DFT results

1T-Nb2CS2 (space group P-3m1), r2SCAN structure | LAK + Boltzmann transport with a constant mean free path (remark: the same calculation in r2SCAN missed its lab check; without dispersion, so weakly bound layers or chains may lie too far apart; so anisotropic that a polycrystal's value can lie far from the mean; numerically unsure, as it hardly conducts in one direction) | apparent carrier density from the size of the mean Hall coefficient at 295 K: 1.29 ×10²² cm⁻³
neutral Co atom interacting with a neutral Sn atom in vacuum, lowest-lying state found, measured from the free-atom dissociation limit | scalar-relativistic CCSD(T) (remark: not checked against measurements) | interaction energy (0.7 Å apart): 631.8 eV | interaction energy (0.8 Å apart): 386.3 eV | interaction energy (0.9 Å apart): 245.7 eV | interaction energy (1 Å apart): 157.4 eV | interaction energy (1.1 Å apart): 100.4 eV | interaction energy (1.3 Å apart): 40.51 eV
H-capped silicon (100)-(2×1) surface, one H on each atom of the dimers, reaction Si-H* + HfCp(NMe2)3 → Si-NMe2* + HfH(C5H5)(NMe2)2 (HfCp(NMe2)3 = (cyclopentadienyl)tris(dimethylamido)hafnium), cell footprint 1.18 nm² | ωB97M-V//r2SCAN+rVV10 (remark: not checked against measurements) | reaction energy (from the separated reactants to the adsorbed products): -0.51 eV | reaction energy (from the separated reactants to the separated products): 0.24 eV | desorption energy of the gaseous product: 0.75 eV
cyclo-CH2CH2CH2CHCHCH adsorption structure on Rh(211) | rev-vdW-DF2 | net Bader charge on the adsorbate: -0.05 e | work function change on adsorption (one adsorbate per 1.07 nm²): -0.75 eV | highest harmonic wavenumber of the adsorbate: 3053 cm-1